Calculated properties

rutile tin dioxide, Pd_Sn, total spin moment of 0 μB in the 0 charge state and 1 μB in the -1 charge state | HSE06 (remark: such energies were too low in their lab check) | vertical excitation energy from the defect level to the CBM, initial charge state -1 1.13 eV | vertical emission energy for radiative hole capture at charge state -1 1.73 eV
HfO2 (Pca21), C on O's site next to Ti on Hf's site, charge +1, spin 1/2, on the O site with 3 Hf at a mean 2.10 Å, about C1 symmetry, nucleus: O with 2 Hf at 2.03 to 2.08 Å and 1 Ti at 2.17 Å, 2.78 Å from the atom with the most spin | HSE06 (remark: this charge is never the stable one; the electron may be partly the host's own) | Np↑ − Np↓ in the atom's PAW sphere 0.014 electrons
palladium monosilicide (Pnma), freestanding 1.12-nm-thick (100)-oriented thin film, 16-atomic-layer slab, both surfaces Si-terminated, unrelaxed spacing of 0.97 Å to the subsurface Pd layer, T = 300 K, transport along [001] | PBEsol + non-self-consistent spin-orbit coupling on rescaled r2SCAN geometries (remark: not checked against measurements) | ballistic Landauer conductance per width 4.98 G₀/nm | ballistic conductance per unit area 0.347 ×10¹⁵ S/m² | area-normalized ballistic conductance relative to bulk 0.751 | conductivity relative to bulk at the same constant relaxation time 0.380
N_ad on the Al/Ru-terminated (110) facet of RuAl | rev-vdW-DF2 (remark: this method missed its lab check) | formation energy ΔEf with respect to gaseous NH3 and H2 -0.07 eV
Ir(111) clean surface, reaction CCTBA → CO* + C11H10Co2O5* (dissociative adsorption), 1.02 nm² surface cell | r2SCAN+rVV10 (remark: the saddle may be that of another motion) | Bader charge on the reacting Co atom in the transition state 0.67 e | Bader charge on the reacting C atom in the transition state 1.00 e
hexagonal La2O3 (P-3m1), Ni on La's site, net spin 2 μB at charge -1 and 1 μB at charge -2, in a metastable form at charge -1 | HSE06 (remark: it has rearranged away from the named sites) | offset ΔQ of the potential energy curve minima for charge states -1 and -2 3.46 amu^½ Å | maximum atomic displacement between charge states -1 and -2 0.30 Å
monoclinic gallium oxide, Mn_Ga, uncharged, at the octahedral gallium position, 4 unpaired e⁻, 1×10²⁰ defects per cm³ | PBEsol (partly with r2SCAN force constants) + T-matrix and Boltzmann transport (remark: the same calculation in r2SCAN missed its lab check; leaves out scattering by the defect's spin or reorientation; the longest shear waves are probably too slow) | mean rate of pure mass-difference scattering of phonons by defects at 1 THz 0.0041 ns⁻¹
Al2Sc (Fd-3m), freestanding 0.36-nm-thick (110)-oriented thin film, 3 atomic planes, top and bottom surfaces terminated by aluminum | RPBE on rescaled r2SCAN geometries (remark: this method missed its lab check on elements' work functions) | work function Φ 4.20 eV
reaction ScCp2Cl* → ScCpCl* + (Cp)* on Al/Sc-terminated Al3Sc(111) precovered with 10.3 Sc per nm², surface cell area 2.03 nm² | harmonic transition-state theory on optB88-vdW//rev-vdW-DF2 (remark: the same calculation in rev-vdW-DF2 missed its lab check on clean surfaces' barriers; the program warned about an electronic state; DFT didn't follow the whole path; may be too fast, as any rise to the separated fragments isn't counted) | log10 of the reactive sticking coefficient at 300 °C 0.0
thermal ALD of Ru on Ru(0001) from RuH2(PF3)4, then CH3CH(CH3)OH, doses: 10 Pa for 2 s then 100 Pa for 10 s, with 5 s purges | a mean-field microkinetic model on rev-vdW-DF2 (worse than guessing on published processes) (remark: this model missed its lab check; unlimited, CVD-like growth from an endless supply of gas, with solid C favoured) | net Ru growth per cycle at 100 °C 0.25 atoms/nm² | net Ru growth per cycle at 300 °C 0.42 atoms/nm² | net Ru growth per cycle at 400 °C 0.59 atoms/nm²
HfZrO4 (P-1), Pd on Hf's site, an ordered alloy | HSE06 | distance between Pd and its nearest neighbor O in the -3 charge state 2.07 Å | displacement of Pd from the lattice site in charge state -3 0.76 Å | distance between Pd and its nearest neighbor O in the -4 charge state 1.95 Å | displacement of Pd from the lattice site in charge state -4 1.26 Å
Ta-substituted β-Ga2O3 (C2/m, Ta on Ga sites, Ta/(Ta+Ga) = 4.17 at.%, 1.6×10²¹ cm⁻³), periodic supercell, dopant charge state q = 0, site next to 6 O, undoped r2SCAN cell parameters, site point group m, SOC not included | LAK on r2SCAN geometries (remark: not checked against measurements) | change in VBM energy due to doping, with the host atom cores as reference -0.078 eV | Bloch spectral weight of the VB edge 94 % | atom-projected weight of Ta at the valence band edge EV 0.0 % | exchange splitting of the valence band maximum (minority minus majority spin) 0.001 eV | ΔEC on doping (host-core aligned) -0.022 eV | conduction-band-edge spectral weight after doping 56 %
single C atom adsorbed on Rh(110) | transition-state theory on RPBE with PBEsol's prefactor (remark: the same calculation in r2SCAN+rVV10 missed its lab check on barriers) | rate constant k_hop(25 °C) per path, easiest direction 0.094 s⁻¹ | rate constant k_hop(100 °C) per path, easiest direction 67 s⁻¹ | rate constant k_hop(250 °C) per path, easiest direction 120000 s⁻¹ | rate constant k_hop(400 °C) per path, easiest direction 8.2e+06 s⁻¹
a-InGaZnO4 model prepared by cooling at 270 K/ps, hydroxyl's O at interstitial H (charge +1) | r2SCAN with half a core hole (remark: such values missed their lab check; a learned potential made the glass; some sites include a lasting rearrangement of the glass) | onset energy E_onset of the O K absorption edge at 0.25 Mb (average of 36 site values, 1 eV broadening, calibrated against the measured ZnO peak) 533.62 eV | onset energy E_onset of the O K absorption edge at 0.25 Mb (smallest of 36 site values, 1 eV broadening, calibrated against the measured ZnO peak) 532.58 eV | O K-edge onset (σ = 0.25 Mb, 1 eV broadening, calibrated to expt. ZnO peak, max. of 36 sites) 534.59 eV | site-to-site variation in the oxygen K-edge onset (1σ, 36 sites) 0.52 eV | mean O K-edge onset energy of the 7 sites coordinated by 2 In and 1 Zn (at a cross section of 0.25 Mb, 1 eV broadening, aligned to the experimental ZnO peak) 533.14 eV | mean O K-edge onset energy of the 4 sites coordinated by 1 In and 1 Ga (at a cross section of 0.25 Mb, 1 eV broadening, aligned to the experimental ZnO peak) 533.75 eV
pristine Al(111), O atom (bonded to C and Si, and to Al of the surface) of intact adsorbed Si(OEt)4, at a coverage of 0.91/nm² | RPBE ΔSCF on r2SCAN+rVV10 geometries (remark: its lab check passed, but had no case like this) | O 1s core-level binding energy relative to EF (calibrated against one experimental peak) 533.46 eV
amorphous In-Zn-O with In:Zn = 5:1, In atom (bonded to 6 O at 2.10 to 2.37 Å), undefected host, quenched structure no. 6 | r2SCAN with semicore states (remark: such values missed their lab check, which had only other elements; a learned potential made the glass) | C_Q (e²qQ/h) of ¹¹⁵In 188 MHz
4H-SiC(0001) slab whose top Si atoms each carry one OH, ordered monolayer of the silanetriol C6H8O3Si (O-H* + R-Si(OH)3 → O-Si(OH)2R* + H2O, R = phenyl), surface density 4.07 molecules per nm², 2 in each cell | optB88-vdW on rev-vdW-DF2 geometries (remark: not checked against measurements; on the hexagonally stacked one of this polytype's two terraces; the silanes aren't cross-linked) | grafting energy per molecule from the vapour onto the ungrafted surface (favourable when negative) -0.58 eV
bixbyite indium oxide, Hf_In-Zn_In, charge +1, spin 1/2, on the In site with 6 O at a mean 2.19 Å and the In site with 6 O at a mean 2.19 Å, about C1 symmetry, nucleus: In with 6 O at 2.12 to 2.26 Å, 2.26 Å from the atom with the most spin | PBEsol on HSE06 geometries (remark: a lower, rearranged state exists; the isotropic part lacks core polarization) | isotropic part of the ¹¹⁵In hyperfine interaction -58.8 MHz | ¹¹⁵In dipolar hyperfine coupling T (A∥ = A_iso + 2T) 0.08 MHz
wurtzite AlN (P63mc), O on N's site next to S on N's site, charge +1, spin 1/2, about C1 symmetry, nucleus: Al with 2 N at 1.86 to 1.87 Å, 1 O at 1.97 Å and 1 S at 2.28 Å, with the most spin | DD-PBE0 on HSE06 geometries (remark: this charge is never the stable one; the isotropic part lacks core polarization) | isotropic hyperfine parameter a for ²⁷Al 412 MHz | ²⁷Al anisotropic hyperfine constant b (A∥ = a + 2b) 30.2 MHz
amorphous oxide with a metal composition of In:Ga:Zn = 2:3:1, O atom (bonded to 2 In and 1 Ga; to 2 In and 2 Ga without the defect; 2.02 Å from the defect) at an O vacancy (charge 0; the missing O was bonded to 1 In, 1 Ga and 2 Zn; nearest metals Ga at 1.3 Å, Zn at 1.8 Å, Zn at 1.9 Å, In at 2.4 Å and In at 3.3 Å) | HSE06 on r2SCAN geometries (remark: such values missed their lab check; a learned potential made the glass) | oxygen-17 quadrupolar coupling C_Q 4.40 MHz
α-alumina, Ca_Al-Zr_Al, charge +1, spin 1/2, about C1 symmetry, nucleus: Al with 6 O at 1.80 to 2.01 Å, 1.97 Å from the atom with the most spin | HSE06 (remark: the isotropic part lacks core polarization) | isotropic hyperfine parameter a for ²⁷Al -15.7 MHz | ²⁷Al anisotropic hyperfine constant b (A∥ = a + 2b) -0.57 MHz
amorphous GeSe, reaction Ge-Ge + H2O → Ge-OH + H-Ge of one molecule with one Ge-Ge bond, at one 2.65 Å bond picked for a low transition state, with the attacked Ge bonded to 2 Se and 2 Ge, and the leaving Ge to 2 Se and 2 Ge at angles of 99°, 108° and 140° to the bond | r2SCAN on r2SCAN+rVV10 geometries (remark: not checked against measurements; a learned potential made the glass) | encounter complex energy relative to the infinitely separated molecule and glass 0.25 eV
barium and molybdenum co-doped tetragonal-phase ZrO2 (P42/nmc), at 3.12% and 3.12% of cation sites, respectively, unstressed, disorder represented by a single Zr30BaMoO64 quasirandom cell | HSE06 (remark: not checked against measurements) | shortest lattice parameter of the pseudocubic cell 5.103 Å | intermediate pseudocubic lattice constant 5.112 Å | longest pseudocubic lattice parameter 5.254 Å
amorphous Ga-Zn-O with Ga:Zn = 1:1, O atom (neighbours Ga at 1.89 Å (which has 4 O), Ga at 1.97 Å (4 O), Zn at 1.97 Å (4 O), Zn at 2.29 Å (4 O); 2.53 Å from the defect) at an O vacancy holding one H (charge +1; as H on metal; the missing O was bonded to 1 Ga and 3 Zn; nearest metals Zn at 1.7 Å, Zn at 2.0 Å, Ga at 2.1 Å, Zn at 2.9 Å and Ga at 3.4 Å) | HSE06 on r2SCAN geometries (remark: such values missed their lab check; a learned potential made the glass; the sign means little, as η is near 1) | oxygen-17 quadrupolar coupling C_Q -2.34 MHz | asymmetry parameter of the nuclear quadrupole interaction 0.92